Relaxed structures from a DFT study of these cases:
- rutile TiO2 with 2 In for Ti and 1 O vacancy in 16 formula units; lowest arrangement found, stress-free
- anatase TiO2 with 2 In for Ti and 1 O vacancy in 16 formula units; lowest arrangement found, stress-free
- α-PbO2-type TiO2 with 2 In for Ti and 1 O vacancy in 16 formula units; lowest arrangement found, stress-free
- brookite TiO2 with 2 In for Ti and 1 O vacancy in 16 formula units; lowest arrangement found, stress-free

They can include metastable forms, forms that only their symmetry keeps from distorting, and reference structures, such as a clean host or a free molecule. Many lattices were held, and may come from another functional. Learned potentials proposed many of the starting structures, and made any amorphous part.

A crystal, started in the rutile structure (In2Ti14O31), loosely relaxed in PBEsol with the lattice free:
{"group": "C2", "cell": {"a": 12.0, "b": 13.342, "c": 8.818, "beta": 132.88}, "sites": [["In", "2a", 0, 0.1211, 0], ["In", "2b", 0, 0.8709, 0.5], ["O", "2a", 0, 0.2808, 0], ["O", "2a", 0, 0.4682, 0], ["O", "2a", 0, 0.9607, 0], ["O", "2b", 0, 0.0323, 0.5], ["O", "2b", 0, 0.2243, 0.5], ["O", "2b", 0, 0.5239, 0.5], ["O", "2b", 0, 0.7117, 0.5], ["O", "4c", 0.0232, 0.6282, 0.8081], ["O", "4c", 0.0284, 0.3736, 0.3076], ["O", "4c", 0.0309, 0.8679, 0.2831], ["O", "4c", 0.0403, 0.127, 0.7995], ["O", "4c", 0.2145, 0.6322, 0.1926], ["O", "4c", 0.2263, 0.3704, 0.7042], ["O", "4c", 0.2393, 0.122, 0.1981], ["O", "4c", 0.2401, 0.8743, 0.7033], ["O", "4c", 0.2434, 0.0285, 0.4904], ["O", "4c", 0.2447, 0.477, 0.0088], ["O", "4c", 0.2448, 0.2202, 0.4897], ["O", "4c", 0.2455, 0.7842, 0.9949], ["Ti", "2a", 0, 0.6011, 0], ["Ti", "2b", 0, 0.3599, 0.5], ["Ti", "4c", 0.1233, 0.1172, 0.4898], ["Ti", "4c", 0.1255, 0.6164, 0.511], ["Ti", "4c", 0.126, 0.3675, 0.0072], ["Ti", "4c", 0.14, 0.8976, 0.998], ["Ti", "4c", 0.2402, 0.6398, 0.0015], ["Ti", "4c", 0.2473, 0.36, 0.5049]]}

A crystal, started in the rutile structure (In2Ti14O31), loosely relaxed in PBEsol with the lattice free:
{"group": "Cm", "cell": {"a": 12.958, "b": 12.019, "c": 9.28, "beta": 134.23}, "sites": [["In", "2a", 0.1203, 0, 0.0039], ["In", "2a", 0.1302, 0.5, 0.5112], ["O", "2a", 0.2707, 0.5, 0.3033], ["O", "2a", 0.2795, 0, 0.8155], ["O", "2a", 0.2933, 0, 0.3255], ["O", "2a", 0.2963, 0.5, 0.8387], ["O", "2a", 0.4583, 0.5, 0.6797], ["O", "2a", 0.4637, 0, 0.1881], ["O", "2a", 0.476, 0, 0.6981], ["O", "4b", 0.0207, 0.138, 0.0076], ["O", "4b", 0.0214, 0.118, 0.4876], ["O", "4b", 0.0275, 0.36, 0.5072], ["O", "4b", 0.0284, 0.3769, 0.0032], ["O", "4b", 0.2144, 0.1184, 0.4894], ["O", "4b", 0.2213, 0.3598, 0.4962], ["O", "4b", 0.2247, 0.1359, 0.999], ["O", "4b", 0.2278, 0.377, 0.0066], ["O", "4b", 0.2708, 0.2392, 0.7925], ["O", "4b", 0.2766, 0.25, 0.3044], ["O", "4b", 0.4636, 0.2523, 0.1837], ["O", "4b", 0.4702, 0.2516, 0.6944], ["Ti", "2a", 0.1399, 0.5, 0.0291], ["Ti", "2a", 0.1466, 0, 0.5471], ["Ti", "4b", 0.1096, 0.2387, 0.4712], ["Ti", "4b", 0.1312, 0.257, 0.0237], ["Ti", "4b", 0.3503, 0.3557, 0.9542], ["Ti", "4b", 0.3735, 0.1228, 0.0156], ["Ti", "4b", 0.3748, 0.3697, 0.5129], ["Ti", "4b", 0.3871, 0.1215, 0.5143]]}

A crystal, started in the rutile structure (2 In, 31 O and 14 Ti atoms), relaxed in PBEsol with the lattice free:
47
Lattice="4.5561 4.5647 6.0017 4.5513 4.5707 -6.0027 -4.7168 4.7316 -6.0064" pbc="T T T"
O 0.698 8.443 -10.485
In 2.293 6.825 -7.555
O 0.796 8.421 -7.615
Ti 0.052 9.085 -6.16
Ti -0.11 4.757 -6.067
Ti 4.438 4.617 -5.954
O -3.32 6.13 -6.006
O 1.242 6.045 -5.87
O 3.119 7.812 -5.869
Ti 4.36 9.233 -5.949
O 3.041 12.483 -5.838
O 0.865 3.745 -4.505
O -1.009 5.544 -4.479
O 3.592 5.498 -4.506
O 5.381 8.274 -4.512
O 0.761 8.376 -4.502
O 3.547 10.109 -4.528
Ti 2.152 6.979 -4.419
O -1.354 3.15 -3.241
O -1.452 7.997 -3.182
O 5.879 10.533 -3.232
Ti -0.181 4.673 -3.09
O 5.857 5.954 -3.146
O 3.124 3.185 -2.979
Ti 4.474 4.702 -3.031
O 1.327 6.019 -2.957
O 3.064 7.813 -2.961
Ti 4.438 9.313 -2.977
O 1.19 10.637 -2.985
Ti 0.101 9.014 -2.789
Ti 2.119 2.403 -1.497
O 0.817 3.662 -1.497
O -0.983 5.44 -1.514
O 3.694 5.448 -1.465
In 6.806 6.864 -1.492
O 5.339 8.424 -1.506
O 3.576 10.175 -1.518
Ti 2.31 6.777 -1.448
O 0.804 8.244 -1.36
O 3.176 3.242 -0.004
O 1.377 5.98 0.013
O 3.101 7.778 -0.004
O 5.762 5.901 0.193
Ti 2.173 2.432 1.449
Ti 1.963 7.176 1.42
Ti 6.689 6.962 1.571
O 3.759 5.287 4.472

A crystal, started in the rutile structure (2 In, 31 O and 14 Ti atoms), relaxed in r2SCAN+rVV10 with the lattice free:
47
Lattice="4.5496 4.5572 6.0224 4.5433 4.5635 -6.0224 -4.6971 4.7112 -6.0274" pbc="T T T"
O 0.713 8.413 -10.521
In 2.292 6.811 -7.581
O 0.808 8.397 -7.633
Ti 0.061 9.06 -6.175
Ti -0.107 4.738 -6.083
Ti 4.436 4.606 -5.978
O -3.302 6.103 -6.028
Ti 4.365 9.209 -5.976
O 1.243 6.035 -5.893
O 3.117 7.797 -5.892
O 3.049 12.449 -5.864
O 0.874 3.742 -4.521
O -1.007 5.534 -4.491
O 3.587 5.488 -4.519
O 5.368 8.251 -4.524
O 0.768 8.355 -4.517
O 3.542 10.093 -4.542
Ti 2.163 6.948 -4.446
O -1.339 3.134 -3.248
O 5.85 5.944 -3.151
O 5.878 10.507 -3.237
Ti -0.167 4.658 -3.095
O 3.124 3.179 -2.989
Ti 4.471 4.685 -3.039
O 1.326 6.006 -2.968
O 3.062 7.798 -2.971
Ti 4.432 9.286 -2.993
O 1.195 10.611 -2.995
Ti 0.107 8.992 -2.806
Ti 2.129 2.388 -1.501
O 0.819 3.653 -1.502
O -0.979 5.427 -1.518
O 3.687 5.441 -1.48
Ti 2.31 6.767 -1.456
In 6.79 6.857 -1.495
O 5.335 8.411 -1.509
O 3.57 10.158 -1.521
O 0.811 8.219 -1.373
O 3.168 3.242 -0.001
O 1.386 5.958 0.015
O 3.107 7.758 -0.002
O 5.743 5.902 0.191
Ti 1.976 7.144 1.432
Ti 2.178 2.412 1.46
Ti 6.692 6.939 1.572
O 3.248 3.271 2.839
O 3.75 5.282 4.498

A crystal, started in the rutile structure (2 In, 31 O and 14 Ti atoms), relaxed in LDA with the lattice free:
47
Lattice="4.5198 4.5313 5.9585 4.5162 4.5362 -5.9595 -4.6487 4.6653 -5.9623" pbc="T T T"
O 0.723 8.354 -10.405
O 0.821 8.332 -7.568
In 2.285 6.762 -7.501
Ti 0.075 8.99 -6.117
Ti -0.101 4.699 -6.006
O -3.268 6.05 -5.964
Ti 4.411 4.581 -5.913
Ti 4.36 9.142 -5.915
O 1.235 5.997 -5.827
O 3.109 7.744 -5.828
O 3.053 12.363 -5.797
O 0.87 3.718 -4.481
O 3.56 5.458 -4.475
O 5.34 8.203 -4.473
O 0.775 8.298 -4.47
O 3.524 10.031 -4.495
O -0.999 5.494 -4.442
Ti 2.154 6.905 -4.399
O -1.313 3.102 -3.217
O -1.41 7.91 -3.158
O 5.85 10.434 -3.21
Ti -0.147 4.608 -3.052
O 5.803 5.914 -3.123
O 3.104 3.165 -2.957
Ti 4.436 4.658 -3.007
Ti 4.417 9.221 -2.965
O 1.212 10.527 -2.961
O 1.325 5.962 -2.934
O 3.051 7.747 -2.934
Ti 0.131 8.92 -2.771
Ti 2.132 2.36 -1.484
O 0.817 3.633 -1.488
O -0.963 5.387 -1.503
In 6.749 6.818 -1.481
O 5.307 8.357 -1.493
O 3.549 10.091 -1.506
O 3.667 5.401 -1.448
Ti 2.299 6.725 -1.446
O 0.825 8.157 -1.337
O 3.151 3.215 -0.006
O 1.382 5.913 0.017
O 3.1 7.705 -0.002
O 5.711 5.863 0.191
Ti 2.179 2.385 1.446
Ti 1.976 7.091 1.412
Ti 6.662 6.883 1.553
O 3.729 5.247 4.435

A crystal, started in the columbite structure (2 In, 31 O and 14 Ti atoms), loosely relaxed in PBEsol with the lattice free:
47
Lattice="4.5775 5.5347 0.0235 4.5856 -5.5414 0.0249 -0.0524 0.0012 -9.8867" pbc="T T T"
O 3.34 2.161 -9.503
O 3.502 -0.674 -9.448
O 7.947 -0.573 -9.369
Ti 4.551 1.001 -8.657
Ti 6.818 -1.811 -8.61
In 4.569 -4.598 -8.519
Ti 2.195 -1.723 -8.5
O 5.596 -0.622 -7.801
O 5.91 2.071 -7.837
O 5.896 -3.301 -7.685
O 1.041 -0.685 -7.676
O 3.39 -2.185 -7.079
O 3.523 0.67 -7.04
O 3.342 3.443 -6.978
O 8.016 0.592 -6.778
Ti 4.631 -0.998 -6.217
Ti 2.274 1.792 -6.168
Ti 6.821 1.786 -6.097
Ti 4.46 4.532 -6.017
O 5.8 -2.083 -5.303
O 5.573 0.647 -5.322
O 1.006 0.697 -5.346
O 5.823 3.427 -5.328
O 3.519 -0.64 -4.594
O 3.302 -3.414 -4.525
O 3.308 2.113 -4.537
O 8.081 -0.667 -4.422
Ti 2.287 -1.758 -3.75
Ti 4.432 0.897 -3.756
Ti 4.562 -4.525 -3.691
Ti 6.791 -1.799 -3.607
O 1.095 -0.606 -3.023
O 5.787 -3.412 -2.852
O 5.7 2.152 -2.915
O 5.578 -0.64 -2.833
O 3.291 -2.109 -2.07
O 3.497 0.637 -2.081
O 8.072 0.76 -2.052
O 3.209 3.37 -2.096
Ti 6.664 1.79 -1.456
Ti 2.314 1.831 -1.259
Ti 4.533 -0.993 -1.182
In 4.647 4.554 -1.187
O 5.586 0.636 -0.423
O 1.124 0.711 -0.415
O 5.744 -2.139 -0.309
O 6.108 3.22 -0.241

A crystal, started in the columbite structure (2 In, 31 O and 14 Ti atoms), loosely relaxed in PBEsol with the lattice free:
47
Lattice="4.5847 5.5314 -0.0403 4.5883 -5.5344 -0.0319 0.0782 0.0075 -9.8755" pbc="T T T"
O 3.56 -0.604 -9.542
O 8.261 -0.585 -9.532
O 3.403 -3.426 -9.419
O 3.446 2.127 -9.44
Ti 6.951 -1.782 -8.671
Ti 2.34 -1.742 -8.685
Ti 4.67 0.985 -8.694
Ti 4.477 -4.554 -8.413
O 5.902 -3.446 -7.873
O 5.717 -0.661 -7.897
O 5.891 2.13 -7.854
O 1.085 -0.594 -7.844
O 3.393 -2.089 -7.051
O 3.619 0.665 -7.065
O 8.131 0.668 -6.986
O 3.405 3.432 -7.048
Ti 4.598 -0.947 -6.262
Ti 2.347 1.743 -6.199
Ti 6.822 1.89 -6.183
Ti 4.622 4.549 -6.178
O 5.914 -2.119 -5.487
O 5.833 3.4 -5.455
O 5.74 0.657 -5.403
O 1.115 0.624 -5.325
O 3.715 -0.586 -4.682
O 3.397 -3.461 -4.586
O 8.232 -0.68 -4.595
O 3.387 2.096 -4.607
Ti 6.835 -1.786 -3.895
Ti 4.641 0.957 -3.782
Ti 4.588 -4.559 -3.735
In 2.34 -1.714 -3.613
O 5.795 -3.336 -3.099
O 5.733 -0.693 -2.923
O 5.853 2.061 -2.834
O 1.08 -0.403 -2.551
O 3.666 0.48 -2.24
O 3.419 3.407 -2.248
O 8.178 0.664 -2.023
O 3.46 -2.204 -1.892
In 2.34 1.777 -1.362
Ti 4.631 -0.974 -1.279
Ti 4.452 4.478 -1.311
Ti 6.896 1.776 -1.242
O 5.842 -2.153 -0.404
O 5.646 0.657 -0.415
O 5.821 3.472 -0.42

A crystal, started in the columbite structure (2 In, 31 O and 14 Ti atoms), loosely relaxed in PBEsol with the lattice free:
47
Lattice="4.6166 5.5903 -0.0391 4.5382 -5.5255 -0.0355 0.0806 0.0032 -9.9348" pbc="T T T"
O 8.461 -0.398 -9.749
O 3.393 2.079 -9.717
O 3.566 -0.612 -9.624
O 3.365 -3.377 -9.527
Ti 2.341 -1.726 -8.762
In 6.976 -1.727 -8.78
Ti 4.676 1.02 -8.745
Ti 4.476 -4.539 -8.524
O 5.78 2.278 -8.082
O 5.826 -3.434 -7.879
O 1.103 -0.607 -7.863
O 5.586 -0.467 -7.84
O 3.365 -2.002 -7.135
O 8.137 0.643 -7.141
O 3.557 0.76 -7.094
O 3.476 3.461 -6.931
Ti 4.538 -0.808 -6.308
Ti 2.317 1.84 -6.208
In 6.825 1.977 -6.23
Ti 4.658 4.645 -6.225
O 5.8 -2.037 -5.498
O 1.064 0.742 -5.358
O 5.55 0.631 -5.305
O 5.824 3.602 -5.264
O 3.501 -0.587 -4.58
O 8.111 -0.498 -4.629
O 3.334 2.201 -4.576
O 3.38 -3.308 -4.419
Ti 6.784 -1.632 -3.991
Ti 4.588 -4.489 -3.766
Ti 4.627 1.055 -3.763
Ti 2.381 -1.7 -3.682
O 5.831 -3.331 -2.981
O 5.635 -0.608 -2.931
O 5.851 2.162 -2.876
O 1.117 -0.55 -2.802
O 3.41 3.51 -2.263
O 3.336 -2.061 -2.066
O 3.555 0.714 -2.127
O 8.249 0.791 -2.079
Ti 2.523 2.107 -1.513
Ti 4.595 4.596 -1.406
Ti 4.574 -0.914 -1.286
Ti 6.896 1.862 -1.272
O 5.764 -2.158 -0.609
O 5.877 3.557 -0.516
O 5.677 0.686 -0.444

A crystal, started in the columbite structure (2 In, 31 O and 14 Ti atoms), loosely relaxed in PBEsol with the lattice free:
47
Lattice="4.569 5.5291 0.0356 4.6184 -5.5699 0.046 -0.0883 0.0093 -9.9068" pbc="T T T"
O 3.171 -3.313 -9.561
O 8.024 -0.73 -9.469
O 3.473 -0.648 -9.465
O 3.204 2.109 -9.428
Ti 4.601 1.014 -8.799
Ti 2.201 -1.81 -8.687
In 4.514 -4.544 -8.551
Ti 6.826 -1.805 -8.589
O 5.558 -0.617 -7.859
O 5.743 2.067 -7.796
O 1.005 -0.711 -7.716
O 5.775 -3.226 -7.504
O 3.258 -2.158 -7.054
O 3.431 0.621 -7.117
O 3.236 3.453 -6.948
O 8.006 0.559 -6.771
Ti 4.324 -0.797 -6.399
Ti 2.282 1.739 -6.231
Ti 6.82 1.748 -6.128
Ti 4.503 4.514 -6.092
O 5.612 0.493 -5.47
O 1.01 0.694 -5.326
O 5.736 3.362 -5.253
O 3.52 -0.792 -4.674
O 3.045 2.314 -4.626
O 3.358 -3.461 -4.542
O 8.137 -0.676 -4.392
Ti 4.598 -4.554 -3.681
Ti 2.228 -1.856 -3.682
In 4.518 0.923 -3.71
Ti 7.045 -1.823 -3.384
O 1.056 -0.639 -2.877
O 5.861 -3.436 -2.804
O 5.655 -0.764 -2.775
O 5.904 2.192 -2.796
O 3.362 -2.106 -2.075
O 8.144 0.628 -2.001
O 3.398 3.393 -1.976
O 3.474 0.604 -1.915
Ti 4.6 -1.059 -1.157
Ti 2.302 1.768 -1.183
Ti 6.955 1.815 -1.235
Ti 4.681 4.634 -1.169
O 1.084 0.613 -0.453
O 5.648 0.641 -0.423
O 5.828 -2.166 -0.274
O 5.782 3.435 -0.335

A crystal, started in the columbite structure (2 In, 31 O and 14 Ti atoms), loosely relaxed in PBEsol with the lattice free:
47
Lattice="4.5712 5.5314 0.0415 4.5957 -5.5517 0.0359 -0.0837 -0.005 -9.8971" pbc="T T T"
O 3.354 -3.401 -9.49
O 3.204 2.176 -9.477
O 3.426 -0.631 -9.336
O 7.986 -0.634 -9.23
Ti 4.526 -4.531 -8.589
Ti 2.2 -1.81 -8.608
Ti 4.466 1.011 -8.604
Ti 6.978 -1.825 -8.307
O 5.803 -3.421 -7.751
O 0.99 -0.662 -7.766
O 5.555 -0.714 -7.778
O 5.759 2.056 -7.757
O 3.279 -2.154 -6.976
O 3.468 0.659 -6.987
O 8.074 0.642 -6.913
O 3.333 3.412 -6.871
Ti 4.523 -1.018 -6.167
Ti 6.858 1.785 -6.16
Ti 2.229 1.756 -6.103
Ti 4.631 4.62 -6.044
O 5.562 0.641 -5.368
O 5.757 -2.158 -5.315
O 0.969 0.65 -5.326
O 5.754 3.391 -5.303
O 3.259 -3.482 -4.551
O 3.479 -0.678 -4.57
O 3.239 2.092 -4.518
O 8.064 -0.711 -4.447
Ti 4.616 1 -3.793
Ti 2.246 -1.789 -3.702
Ti 6.784 -1.823 -3.682
Ti 4.463 -4.553 -3.626
O 1.033 -0.621 -2.995
O 5.595 -0.601 -3.017
O 5.698 -3.438 -2.778
O 5.696 2.113 -2.795
O 3.447 0.675 -2.18
O 3.21 -2.221 -2.142
O 8.009 0.669 -2.033
O 2.917 3.433 -1.915
In 4.508 -0.914 -1.252
Ti 2.329 1.726 -1.322
In 4.526 4.559 -1.166
Ti 6.834 1.841 -1.146
O 5.648 0.618 -0.298
O 1.058 0.789 -0.318
O 5.9 3.316 -0.231

A crystal, started in the columbite structure (2 In, 31 O and 14 Ti atoms), relaxed in PBEsol with the lattice free:
47
Lattice="4.5668 5.5272 -0.0355 4.6212 -5.5722 -0.0515 0.0941 -0.0141 -9.9251" pbc="T T T"
O 3.573 -0.7 -9.52
O 8.114 -0.704 -9.472
O 3.36 2.062 -9.464
O 3.484 -3.45 -9.402
Ti 4.665 -4.599 -8.652
Ti 2.357 -1.814 -8.668
Ti 4.57 0.875 -8.742
Ti 6.835 -1.936 -8.649
O 5.932 -3.491 -7.854
O 5.691 -0.738 -7.852
O 5.861 2.031 -7.913
O 1.124 -0.694 -7.811
O 3.393 -2.18 -7.052
O 8.214 0.568 -7.058
O 3.597 0.6 -7.047
O 3.38 3.394 -7.017
Ti 6.836 1.662 -6.396
Ti 4.663 -1.063 -6.229
Ti 2.416 1.718 -6.184
Ti 4.665 4.495 -6.239
O 5.842 -2.224 -5.491
O 5.929 3.323 -5.477
O 5.728 0.569 -5.378
O 1.197 0.589 -5.305
O 3.44 -3.506 -4.67
O 3.625 -0.74 -4.587
O 8.499 -0.739 -4.585
O 3.421 2.007 -4.614
Ti 4.652 -4.61 -3.862
Ti 2.558 -2.094 -3.944
In 6.957 -1.854 -3.722
Ti 4.616 0.902 -3.702
O 5.782 2.212 -3.082
O 5.866 -3.622 -2.86
O 5.613 -0.546 -2.775
O 8.379 0.361 -2.27
O 3.351 -2.064 -2.212
O 3.477 0.63 -2.103
O 3.358 3.32 -1.863
In 6.917 1.74 -1.325
Ti 4.618 -0.968 -1.231
Ti 2.273 1.721 -1.189
Ti 4.381 4.538 -0.965
O 5.794 -2.173 -0.406
O 5.791 3.465 -0.382
O 5.503 0.549 -0.348
O 0.983 0.634 -0.329

A crystal, started in the columbite structure (2 In, 31 O and 14 Ti atoms), loosely relaxed in r2SCAN+rVV10 with the lattice free:
47
Lattice="4.5663 5.5243 -0.037 4.6146 -5.5641 -0.0508 0.0948 -0.0121 -9.9345" pbc="T T T"
O 3.566 -0.693 -9.529
O 8.107 -0.692 -9.493
O 3.363 2.069 -9.477
O 3.482 -3.442 -9.418
Ti 4.663 -4.589 -8.663
Ti 6.835 -1.924 -8.66
Ti 2.358 -1.814 -8.679
Ti 4.569 0.882 -8.748
O 5.924 -3.478 -7.862
O 5.691 -0.727 -7.856
O 5.857 2.037 -7.915
O 1.125 -0.69 -7.821
O 3.394 -2.18 -7.06
O 3.593 0.6 -7.053
O 8.209 0.574 -7.067
O 3.383 3.39 -7.028
Ti 6.835 1.665 -6.398
Ti 4.66 -1.061 -6.237
Ti 2.415 1.723 -6.189
Ti 4.669 4.494 -6.246
O 5.832 -2.223 -5.491
O 5.926 3.32 -5.481
O 5.732 0.564 -5.375
O 1.203 0.585 -5.308
O 3.433 -3.495 -4.665
O 3.619 -0.734 -4.591
O 8.487 -0.73 -4.595
O 3.422 2.017 -4.618
Ti 4.647 -4.601 -3.864
Ti 2.551 -2.08 -3.935
In 6.948 -1.839 -3.727
Ti 4.614 0.912 -3.708
O 5.771 2.223 -3.076
O 5.855 -3.601 -2.868
O 5.615 -0.534 -2.77
O 8.369 0.364 -2.277
O 3.352 -2.076 -2.209
O 3.462 0.622 -2.108
O 3.362 3.313 -1.877
In 6.91 1.73 -1.327
Ti 4.609 -0.964 -1.233
Ti 2.267 1.724 -1.195
Ti 4.383 4.526 -0.975
O 5.786 -2.17 -0.406
O 5.787 3.453 -0.386
O 5.498 0.55 -0.344
O 0.987 0.628 -0.332

A crystal, started in the columbite structure (2 In, 31 O and 14 Ti atoms), loosely relaxed in LDA with the lattice free:
47
Lattice="4.534 5.4722 -0.035 4.5787 -5.509 -0.0484 0.0901 -0.0118 -9.8511" pbc="T T T"
O 3.543 -0.686 -9.453
O 8.044 -0.684 -9.397
O 3.33 2.05 -9.386
O 3.446 -3.406 -9.33
Ti 4.542 0.864 -8.671
Ti 4.623 -4.553 -8.584
Ti 6.782 -1.913 -8.589
Ti 2.338 -1.802 -8.605
O 5.812 2.025 -7.858
O 5.875 -3.447 -7.79
O 1.11 -0.681 -7.755
O 5.64 -0.716 -7.791
O 3.359 -2.156 -6.996
O 3.568 0.595 -6.993
O 8.146 0.566 -6.999
O 3.349 3.359 -6.966
Ti 6.779 1.657 -6.343
Ti 4.619 -1.036 -6.18
Ti 4.624 4.46 -6.194
Ti 2.39 1.711 -6.138
O 5.79 -2.201 -5.448
O 5.88 3.288 -5.44
O 1.185 0.576 -5.264
O 5.677 0.566 -5.332
O 3.403 -3.462 -4.64
O 3.392 1.995 -4.578
O 3.591 -0.718 -4.548
O 8.42 -0.723 -4.546
Ti 2.519 -2.063 -3.911
Ti 4.609 -4.553 -3.833
In 6.895 -1.829 -3.691
Ti 4.574 0.894 -3.67
O 5.732 2.209 -3.056
O 5.817 -3.578 -2.834
O 5.575 -0.53 -2.752
O 3.329 -2.045 -2.197
O 8.309 0.367 -2.249
O 3.455 0.621 -2.083
O 3.331 3.283 -1.85
In 6.864 1.723 -1.318
Ti 4.572 -0.954 -1.221
Ti 2.255 1.711 -1.173
Ti 4.354 4.493 -0.962
O 5.747 -2.155 -0.404
O 5.752 3.427 -0.385
O 5.467 0.546 -0.343
O 0.974 0.622 -0.326

A crystal, started in the brookite structure (2 In, 31 O and 14 Ti atoms), loosely relaxed in PBEsol with the lattice free:
47
Lattice="0.016 5.4781 5.15 0.052 5.5239 -5.1988 -9.3236 -0.0572 0.0323" pbc="T T T"
Ti -1.156 5.004 -4.491
O -9.185 6.26 -4.145
O -4.489 6.332 -3.561
Ti -5.804 5.057 -3.351
O -2.101 4.925 -2.79
O -2.43 7.639 -2.762
O -6.858 3.385 -2.654
O -7.127 6.089 -2.392
Ti -3.416 5.991 -1.92
Ti -1.141 8.78 -1.911
Ti -1.125 3.417 -1.848
O -4.693 4.672 -1.793
O -9.234 1.931 -1.556
O -9.176 7.416 -1.614
O -0.123 4.73 -0.978
O -4.535 7.406 -0.965
O -4.411 1.688 -0.883
In -5.884 3.14 -0.819
Ti -8.125 5.956 -0.722
Ti -6.022 8.56 -0.561
O -2.39 0.592 -0.185
O -2.086 3.344 -0.202
O -2.5 6.079 -0.213
O -2.11 8.847 -0.239
O -6.918 4.816 0.033
O -6.693 10.313 0.07
O -7.174 7.462 0.24
O -7.22 1.965 0.329
Ti -3.431 7.738 0.561
Ti -3.386 2.218 0.745
Ti -1.19 4.983 0.732
O -4.709 9.064 0.826
O -4.604 3.507 0.977
O -9.228 6.231 0.962
O -0.073 3.56 1.644
O -0.099 9.041 1.609
In -5.914 4.945 1.82
O -4.361 6.325 1.767
Ti -8.147 2.131 1.922
Ti -8.158 7.672 1.982
O -2.388 7.747 2.299
O -2.104 4.871 2.406
O -6.729 3.287 2.913
O -7.199 6.172 2.906
Ti -3.131 6.356 3.161
O -0.085 4.659 4.249
Ti -8.135 5.96 4.523

A crystal, started in the brookite structure (2 In, 31 O and 14 Ti atoms), loosely relaxed in PBEsol with the lattice free:
47
Lattice="-0.0211 5.5311 5.1998 -0.0461 5.4945 -5.1609 -9.3144 0.0566 -0.0225" pbc="T T T"
Ti -1.258 5.128 -4.422
O -9.265 6.487 -4.232
O -4.684 6.3 -3.563
Ti -5.879 4.841 -3.373
Ti -7.905 7.396 -3.17
O -2.222 5.052 -2.78
O -2.72 7.642 -2.817
O -6.812 3.367 -2.389
O -7.162 6.013 -2.32
Ti -3.656 6.086 -1.979
In -1.328 3.323 -1.817
O -9.126 7.487 -1.787
O -9.11 1.939 -1.687
In -1.379 8.778 -1.726
O -4.789 4.685 -1.629
O -4.589 1.956 -0.98
O -4.683 7.484 -0.945
Ti -5.896 3.289 -0.686
O -0.149 4.733 -0.686
Ti -5.97 8.815 -0.734
Ti -8.155 6.075 -0.543
O -2.575 6.327 -0.279
O -2.505 0.719 -0.236
O -2.217 3.528 0.084
O -2.32 9.02 0.094
O -7.142 2.159 0.188
O -6.852 4.927 0.196
O -7.23 7.703 0.201
O -6.855 10.439 0.221
Ti -3.498 2.297 0.694
Ti -1.46 5.282 0.663
Ti -3.558 7.794 0.717
O -4.843 3.57 0.934
O -9.29 6.487 0.974
O -4.882 9.07 0.973
O -4.615 6.3 1.62
O -0.067 9.209 1.631
Ti -5.897 5.022 1.893
Ti -8.219 7.922 1.881
O -2.099 4.98 2.38
O -2.669 7.585 2.364
O -6.832 3.363 2.756
O -7.175 6.1 2.766
Ti -3.546 6.117 3.328
O -4.789 4.72 3.535
O -0.108 4.775 4.342
Ti -8.138 6.149 4.393

A crystal, started in the brookite structure (2 In, 31 O and 14 Ti atoms), loosely relaxed in PBEsol with the lattice free:
47
Lattice="0.0214 5.5034 5.2145 -0.0137 5.4879 -5.198 -9.2451 -0.0066 -0.0315" pbc="T T T"
Ti -1.328 5.009 -4.291
O -0.014 6.225 -4.293
O -4.585 6.302 -3.529
Ti -5.805 4.867 -3.357
O -2.519 7.523 -2.85
O -2.207 4.835 -2.716
O -6.774 3.325 -2.401
O -7.164 6.092 -2.442
Ti -1.31 8.61 -2.092
Ti -3.573 6.04 -1.876
O -9.16 1.925 -1.787
Ti -1.199 3.238 -1.816
O -4.744 4.651 -1.656
O -9.155 7.417 -1.681
O -4.538 7.424 -1.008
O -4.583 1.909 -0.937
O -0.065 4.646 -0.902
Ti -5.847 3.321 -0.726
Ti -8.018 5.999 -0.746
Ti -5.797 8.772 -0.693
O -2.425 6.018 -0.27
O -1.777 9.067 -0.333
O -2.571 0.557 -0.165
O -2.109 3.3 -0.133
O -6.705 4.931 0.131
O -7.122 7.609 0.136
O -7.078 2.286 0.303
O -6.778 10.227 0.255
Ti -3.524 2.204 0.618
Ti -1.156 4.984 0.679
In -3.194 7.753 0.714
O -4.711 3.564 0.935
O -9.179 6.343 0.888
O -4.73 9.144 0.922
O -0.07 3.585 1.715
O -4.457 6.266 1.707
O -0.118 9.09 1.661
Ti -8.078 7.76 1.786
Ti -5.757 5.023 1.869
Ti -7.963 2.26 2.001
O -2.066 4.869 2.44
O -7.091 6.123 2.569
O -2.431 7.588 2.636
O -6.762 3.389 2.824
Ti -3.378 5.963 3.342
O -4.73 4.672 3.548
In -7.867 6.16 4.483

A crystal, started in the brookite structure (2 In, 31 O and 14 Ti atoms), loosely relaxed in PBEsol with the lattice free:
47
Lattice="-0.0317 5.5096 5.2061 0.0245 5.5004 -5.1963 -9.2688 0.0062 0.0503" pbc="T T T"
Ti -1.215 4.94 -4.454
O -9.218 6.331 -4.208
O -4.486 6.344 -3.575
Ti -5.786 4.991 -3.461
O -2.13 4.861 -2.808
O -2.419 7.632 -2.684
O -6.825 3.433 -2.57
O -7.135 6.127 -2.34
Ti -1.222 3.263 -1.875
Ti -3.489 5.999 -1.877
Ti -1.067 8.829 -1.863
O -4.677 4.653 -1.781
O -9.114 2.004 -1.628
O -9.146 7.464 -1.565
O -0.028 4.699 -0.961
O -4.63 7.363 -1.007
In -5.993 3.442 -0.671
Ti -8.032 6.108 -0.683
Ti -5.83 8.713 -0.714
O -2.119 9.031 -0.285
O -2.659 0.678 -0.19
O -2.007 3.291 -0.165
O -2.461 5.986 -0.24
O -7.19 7.707 0.209
O -6.834 10.447 0.152
O -7.182 2.063 0.312
O -6.772 5.086 0.365
Ti -1.079 4.957 0.61
In -3.352 7.69 0.766
Ti -3.253 2.232 0.903
O -4.584 3.427 0.855
O -4.849 9.168 0.893
O -9.19 6.338 1.005
O -0.2 9.064 1.594
O -0.053 3.567 1.668
O -4.548 6.312 1.898
Ti -8.122 7.798 1.913
Ti -8.063 2.199 1.953
Ti -5.94 5.083 2.086
O -2.123 4.798 2.324
O -2.525 7.564 2.706
O -6.78 3.392 2.779
O -7.146 6.202 2.879
Ti -3.294 5.77 3.271
O -4.753 4.634 3.598
O -0.141 4.753 4.212
Ti -8.171 6.096 4.584
